TbK2RbCl6 in R3 | DFT (r2SCAN) | shear modulus: 6 GPa | Young modulus: 16 GPa
calcite-type AlBO3 in R-3c | DFT (LDA) | TD-DFT optical penetration depth δp at λ = 30.4 nm: 19.6 nm | TD-DFT optical penetration depth δp at λ = 58.4 nm: 5.1 nm | TDDFT reflectance at 30.4 nm: 1.23 % | TDDFT reflectance at 58.4 nm: 23.2 %
LaMgCuP2 in P3m1 | r2SCAN, of the electrons alone, at long wavelengths | refractive index: 3.469 | refractive index anisotropy (Δn): 0.038
KGeH3 in P21/m | r2SCAN+rVV10 | enthalpy of formation: -0.19 eV atom⁻¹
B2SeS in R3m | r2SCAN+rVV10 | m*_DOS,e: 2.43 mₑ | lightest principal electron mass: 0.35 mₑ | effective electron mass mn* in the direction of largest mass: 0.87 mₑ | interband spacing to the next-higher band at the electron band edge: 1.02 eV | hole density-of-states effective mass: 0.86 mₑ | smallest principal effective mass of holes: 0.26 mₑ
LiCu2Zn in Fm-3m | DFT (PBEsol) | volume per atom: 12.0 Å^3/atom
rutile NbO2 in P42/mnm | r2SCAN, from the optical spectrum | ωp,intra: 4.59 eV
Mn2MgSb2 in P-3m1 | r2SCAN+rVV10 | theoretical direct gap Eg^dir: 0.87 eV
Ag2PtBr6 in P-3 | r2SCAN+rVV10 | maximum eigenvalue of the hole effective-mass tensor: 2.72 mₑ | energy separation to the next band at the valence band maximum: 0.00 eV | minimum interband spacing to the next-higher band over near-edge electron states: 0.00 eV | smallest energy separation to the next band among states near the valence band maximum: 0.00 eV | largest effective mass of either carrier type along any direction: 2.99 mₑ | heavier of the conduction- and valence-band DOS masses: 5.88 mₑ
Bi2IBr in C2/m, temperature: 600, bands: hse06, doping: 20 | Boltzmann transport at a constant relaxation time (r2SCAN's bands fitted to HSE06's, with spin-orbit coupling) | CRTA Seebeck coefficient α at an n-type carrier density of 10²⁰ cm⁻³ and 600 K: -78 μV K⁻¹ | transport effective mass of electrons for n = 10²⁰ cm⁻³ at 600 K: 0.26 mₑ | n-type Fermi surface complexity factor Nv*K* at 10²⁰ cm⁻³ and 600 K: 1.3 | peak thermoelectric power factor (PF) for electrons at 600 K with a constant relaxation time of 10 fs: 7.3 μW/(cm K²) | best-axis power factor S²σ at optimal electron doping at 600 K for a relaxation time of 10 fs: 17.0 μW/(cm K²) | n-type PF_best/PF_worst at 600 K and the optimal doping for the best axis: 12.6
KPb2SbTe4 in P63/mmc | DFT (r2SCAN) | optical permittivity ε_opt: 15.77
Zr2Rh in C2/m | DFT (r2SCAN) | volume per atom: 19.8 Å^3/atom
HfLi2Na2Te4 in C2/m | DFT (r2SCAN) | magnetic moment: 0.00 Bohr magnetons per atom
Mg6PtCd2 in P-62m | DFT (r2SCAN) | magnetic moment: 0.00 Bohr magnetons per atom
BiI2Cl in C2/m | DFT (r2SCAN) | effective mass of electrons: 0.39 mₑ
ZnCdNa2F6 in R3 | r2SCAN, at 0 K, by one route | Ps: 26.7 μC cm⁻²
LuCuTe2 in P3m1 | r2SCAN+rVV10 | frequency of the lowest Γ-point optical mode: 67 cm^-1 | highest phonon frequency: 182 cm^-1
TcH in R-3m | DFT (r2SCAN) | enthalpy of formation: -0.05 eV atom⁻¹
SrAgH3 in Pm-3m | DFT (r2SCAN) | volume per atom: 12.5 Å^3/atom
SrCa3Pd in Pm-3m, wavelength: 633, thickness: 10 | DFT (PBEsol) | lowest of the three principal plasma energies: 3.41 eV | reflectance at 633 nm: 64 % | −Re(ε)/Im(ε) at a wavelength of 633 nm: 0.88 | perceptual lightness L*: 86 | a* value: -8 | CIE b*: 17
Al2AgLa in R-3m | isotropic Eliashberg theory in PBEsol | Tc (isotropic Migdal–Eliashberg): 1.7 K
TiLaN2 in P4/nmm | DFT (r2SCAN) | volume per atom: 14.3 Å^3/atom
IrThY3Br5 in Cm | r2SCAN+rVV10 | volume per atom: 30.6 Å^3/atom
Ru2LiB2 in I41/amd | DFT (r2SCAN) | magnetic moment: 0.00 Bohr magnetons per atom